{"formula": "one H2O molecule on free-standing monolayer h-BN with a triangular nine-atom hole (six B and three N) whose 9 rim atoms each carry one H", "case": "in its physisorption well on the way out", "xc": "r2SCAN+rVV10", "shortest distance from the molecule's H to the sheet's H [Å]": 2.04, "shortest distance from the molecule's H to the sheet's B [Å]": 2.66, "longest O-H bond length in the molecule [Å]": 0.972, "largest displacement of an atom of the sheet [Å]": 0.17, "net spin moment [μB]": 0.00}